Calculated properties

Within HSE06, Lu<sub>6</sub>O<sub>3</sub>N<sub>2</sub> [C2/m] is found to have a computed E<sub>g</sub> of 0.00 eV. RbMgAgTe<sub>2</sub> [Cmme] was studied in r2SCAN, where its computed E<sub>g</sub> equals 2.59 eV.